DFT results

According to r2SCAN meta-GGA, Zr₂ZnGa₂ (#43) has a size of the Zn NMR quadrupolar coupling CQ of 5.83 MHz, a position of the highest-frequency peak in the zinc NQR spectrum of 1.65 MHz, an EFG Vzz (Ga) of 7.62 ×10²¹ V/m², an electric field gradient asymmetry η at the gallium nucleus of 0.61, a size of the Ga NMR quadrupolar coupling CQ of 31.5 MHz and a position of the highest-frequency peak in the gallium NQR spectrum of 16.7 MHz.
According to r2SCAN meta-GGA, LiPuO₂(AsO₄) (#2) has a size of the As NMR quadrupolar coupling CQ of 7.54 MHz and a position of the highest-frequency peak in the arsenic NQR spectrum of 4.09 MHz.
According to r²SCAN+rVV10, ZnMnGa₄Se₈ (#81) has a size of the Mn NMR quadrupolar coupling CQ of 4.48 MHz and a position of the highest-frequency peak in the manganese NQR spectrum of 1.34 MHz.
According to r2SCAN meta-GGA, KBeScSe3 (Cmcm) has a size of the Be NMR quadrupolar coupling CQ of 0.342 MHz, a position of the highest-frequency peak in the beryllium NQR spectrum of 0.182 MHz, an EFG Vzz (Sc) of 2.11 ×10²¹ V/m², an electric field gradient asymmetry η at the scandium nucleus of 0.16, a size of the Sc NMR quadrupolar coupling CQ of 11.2 MHz and a position of the highest-frequency peak in the scandium NQR spectrum of 2.40 MHz.
According to r2SCAN meta-GGA, Hf₂CoZn (#123) has a size of the Co NMR quadrupolar coupling CQ of 15.9 MHz, a position of the highest-frequency peak in the cobalt NQR spectrum of 3.40 MHz, an EFG Vzz (Zn) of 0.35 ×10²¹ V/m², an electric field gradient asymmetry η at the zinc nucleus of 0.78, a size of the Zn NMR quadrupolar coupling CQ of 1.02 MHz and a position of the highest-frequency peak in the zinc NQR spectrum of 0.279 MHz.
At the r²SCAN+rVV10 level, CsNaMg₂Sb₂ (#99) shows a size of the Na NMR quadrupolar coupling CQ of 2.90 MHz, a position of the highest-frequency peak in the sodium NQR spectrum of 1.45 MHz, an EFG Vzz (Mg) of -0.63 ×10²¹ V/m², an electric field gradient asymmetry η at the magnesium nucleus of 0.21, a size of the Mg NMR quadrupolar coupling CQ of 3.03 MHz and a position of the highest-frequency peak in the magnesium NQR spectrum of 0.900 MHz.
At the r2SCAN meta-GGA level, MgPt₅Ga (#123) shows a size of the Ga NMR quadrupolar coupling CQ of 6.72 MHz and a position of the highest-frequency peak in the gallium NQR spectrum of 3.36 MHz.
At the r²SCAN+rVV10 level, ZnGa3Sb4 (I-42m) shows a size of the Sb NMR quadrupolar coupling CQ of 115 MHz and a position of the highest-frequency peak in the antimony NQR spectrum of 34.6 MHz.
At the r2SCAN meta-GGA level, Y3Co2In (P4/mmm) shows a size of the In NMR quadrupolar coupling CQ of 170 MHz and a position of the highest-frequency peak in the indium NQR spectrum of 28.4 MHz.
According to r²SCAN+U, NiPtHfO₆ (#102) has a size of the Hf NMR quadrupolar coupling CQ of 1344 MHz and a position of the highest-frequency peak in the hafnium NQR spectrum of 285 MHz.
According to r2SCAN meta-GGA, NaLiAlTi(PO4)3 (C2) has a size of the Li NMR quadrupolar coupling CQ of 0.249 MHz, a position of the highest-frequency peak in the lithium NQR spectrum of 0.136 MHz, an EFG Vzz (Al) of -0.63 ×10²¹ V/m², an electric field gradient asymmetry η at the aluminum nucleus of 0.73, a size of the Al NMR quadrupolar coupling CQ of 2.22 MHz and a position of the highest-frequency peak in the aluminum NQR spectrum of 0.616 MHz.
According to r2SCAN meta-GGA, LaPt2Zn (R-3m) has a size of the Zn NMR quadrupolar coupling CQ of 21.5 MHz and a position of the highest-frequency peak in the zinc NQR spectrum of 6.46 MHz.
According to r2SCAN meta-GGA, TaVCrRu (#99) has a size of the V NMR quadrupolar coupling CQ of 1.11 MHz, a position of the highest-frequency peak in the vanadium NQR spectrum of 0.238 MHz, an EFG Vzz (Cr) of 1.86 ×10²¹ V/m², an electric field gradient asymmetry η at the chromium nucleus of 0.00, a size of the Cr NMR quadrupolar coupling CQ of 6.74 MHz and a position of the highest-frequency peak in the chromium NQR spectrum of 3.37 MHz.
According to r2SCAN meta-GGA, Sr₂Mg₆In₃ (#189) has a size of the In NMR quadrupolar coupling CQ of 82.2 MHz and a position of the highest-frequency peak in the indium NQR spectrum of 13.3 MHz.
At the r2SCAN meta-GGA level, Zr3RhGa3Ge2 (P-62m) shows a size of the Ge NMR quadrupolar coupling CQ of 44.8 MHz and a position of the highest-frequency peak in the germanium NQR spectrum of 7.47 MHz.
According to r²SCAN+rVV10, Rb₂TcBr₅Cl (#107) has a size of the Tc NMR quadrupolar coupling CQ of 4.91 MHz, a position of the highest-frequency peak in the technetium NQR spectrum of 0.819 MHz, an EFG Vzz (Cl) of 14.1 ×10²¹ V/m², an electric field gradient asymmetry η at the chlorine nucleus of 0.00, a size of the Cl NMR quadrupolar coupling CQ of 27.8 MHz and a position of the highest-frequency peak in the chlorine NQR spectrum of 13.9 MHz.